Calculated properties

crystal  case  functional  remark  Zr 3d5/2 binding energy shift relative to the substrate peak [eV]
hydroxylated monoclinic ZrO2(-111), with 4.5 bridging OH per nm²  surface Zr atom (bonded to 6 O, and to Cl of the adsorbate; 1.2 Å below the adsorbate-free surface's top heavy atom) beside reacted SiH2Cl2 (split into SiH2 (on O) and 2 × Cl (on Zr)), coverage 0.75 per nm²  PBEsol ΔSCF on r²SCAN+rVV10 geometries  its lab check passed, but had no case like this; other products may be lower; less sure for a transition metal in a compound  0.17